When InLaS<sub>2</sub> (R-3m) is calculated with MS2, the computed band-gap energy is 1.77 eV.

When HgCaBaP₂ (#36) is calculated with B1WC, the computed band-gap energy is 1.24 eV.

When Pb4SnS2Se3 (R-3m) (+2% biaxial strain in the (0001) plane) is calculated with r2SCAN meta-GGA, the computed band-gap energy is 0.25 eV.

We ran HSE06 hybrid DFT on AsCs<sub>2</sub>PSr<sub>2</sub> (P4mm) and found that its computed band-gap energy is 1.73 eV.

When lanthanum zirconate (C2/m) is calculated with evGW0@r2SCAN, the computed band-gap energy is 5.99 eV.

When AuI<sub>3</sub>Zn (C2/m) is calculated with GW (G0W0@r2SCAN) (remark: doubtful: the cell's symmetry or starting geometry may have kept it from a lower structure), the computed band-gap energy is 2.24 eV.

We ran HSE06 hybrid DFT on Cu<sub>2</sub>FePd<sub>8</sub> (C2/m) and found that its computed band-gap energy is 0.00 eV.

We ran rev-vdW-DF2 on Pt<sub>2</sub>S<sub>5</sub>SeTi (Cm) and found that its computed band-gap energy is 0.50 eV.